First-principles data

formula, case, functional, remark, initial-state In 1s core-level shift (CLS) from the mean In binding energy in the defect-free film [eV], "In 1s BE shift (initial state only, same atom, defective minus pristine) [eV]"
a-InGaZnO4 obtained at a quenching rate of 3 K ps⁻¹, "In atom (with a share of the trapped electrons; neighbours O at 2.17, 2.25, 2.26, 2.26 and 2.63 Å; nearest metal Ga at 2.62 Å; 1.76 Å from the defect) at an O vacancy (charge 0; the missing O was bonded to 2 In and 1 Ga; nearest metals Ga at 1.5 Å, In at 1.8 Å, In at 2.4 Å, Zn at 3.2 Å and Zn at 3.2 Å)", r2SCAN meta-GGA, not checked against measurements; a learned potential made the glass; with the core hole its sign may differ, 0.49, 0.20
amorphous In-Ga-Zn-O (In:Ga:Zn = 4:2:3), "In atom (bonded to 6 O; 3.49 Å from the defect) at an O vacancy holding one H (charge -1; as H on metal; the missing O was bonded to 2 In and 1 Ga; nearest metals In at 1.9 Å, In at 2.1 Å, Ga at 2.9 Å, In at 3.1 Å and Ga at 3.2 Å)", r2SCAN meta-GGA, "not checked against measurements; a learned potential made the glass; it may ionize in a larger cell; metals trap two of the electrons, and in HSE06 such forms are almost never as stable as charge +1; includes a lasting rearrangement of the glass; without the cell's charged background, about 0.2 eV higher per unit of positive charge; with the core hole its sign may differ", 0.03, 0.06
amorphous In-Ga-Zn oxide (In:Ga:Zn = 2:1:1), "In atom (bonded to 6 O; 3.89 Å from the defect) at an O vacancy (charge 0; the missing O was bonded to 2 In and 1 Ga; nearest metals Ga at 1.6 Å, In at 1.7 Å, In at 2.2 Å, Zn at 3.8 Å and In at 3.9 Å)", r2SCAN meta-GGA, not checked against measurements; a learned potential made the glass; with the core hole its sign may differ, 0.26, 0.06
amorphous In-Ga-Zn oxide (In:Ga:Zn = 5:1:3), "In atom (neighbours O at 1.99, 2.09, 2.15, 2.17 and 2.23 Å; nearest metal Zn at 2.93 Å; 2.33 Å from the defect) at an O vacancy (charge +2; the missing O was bonded to 3 In and 1 Zn; nearest metals In at 2.3 Å, In at 2.3 Å, Zn at 2.6 Å, In at 2.6 Å and In at 3.7 Å)", r2SCAN meta-GGA, "not checked against measurements; a learned potential made the glass; without the cell's charged background, about 0.2 eV higher per unit of positive charge; with the core hole its sign may differ", 0.17, 0.73
"indium zinc oxide (amorphous, 2 In per 1 Zn)", "In atom (bonded to 5 O; to 4 O without the defect; 2.92 Å from the defect) at interstitial H (charge -1; as a hydroxyl; nearest metals In at 2.5 Å, Zn at 2.6 Å, In at 2.7 Å, In at 2.9 Å and In at 2.9 Å)", r2SCAN meta-GGA, "not checked against measurements; a learned potential made the glass; it may ionize in a larger cell; metals trap two of the electrons, and in HSE06 such forms are almost never as stable as charge +1; includes a lasting rearrangement of the glass; without the cell's charged background, about 0.2 eV higher per unit of positive charge; with the core hole its sign may differ", 0.15, -0.09
amorphous In2O3, "In atom (bonded to 6 O; 2.84 Å from the defect) at interstitial H (charge -1; as H on metal; nearest metals In at 1.9 Å, In at 2.0 Å, In at 2.8 Å, In at 2.8 Å and In at 3.1 Å)", r2SCAN meta-GGA, "not checked against measurements; a learned potential made the glass; usually not the lowest form at this charge; includes a lasting rearrangement of the glass; without the cell's charged background, about 0.2 eV higher per unit of positive charge; with the core hole its sign may differ", -0.12, 0.01
amorphous In-Ga-Zn-O (In:Ga:Zn = 1:2:1), "In atom (bonded to 5 O and 1 H; to 5 O without the defect; 1.84 Å from the defect) at an O vacancy holding one H (charge +1; as H on metal; the missing O was bonded to 1 In and 2 Ga; nearest metals Ga at 1.8 Å, In at 1.9 Å, Ga at 2.2 Å, Ga at 3.6 Å and Ga at 3.7 Å)", r2SCAN meta-GGA, "not checked against measurements; a learned potential made the glass; includes a lasting rearrangement of the glass; without the cell's charged background, about 0.2 eV higher per unit of positive charge; with the core hole its sign may differ", 0.06, 0.01
amorphous In-Ga-Zn-O (In:Ga:Zn = 3:1:2), "In atom (bonded to 5 O; 2.42 Å from the defect) at an O vacancy (charge +2; the missing O was bonded to 3 In and 1 Zn; nearest metals In at 2.4 Å, In at 2.4 Å, In at 2.4 Å, Zn at 2.9 Å and In at 3.2 Å)", r2SCAN meta-GGA, "not checked against measurements; a learned potential made the glass; without the cell's charged background, about 0.2 eV higher per unit of positive charge; with the core hole its sign may differ", 0.56, 0.36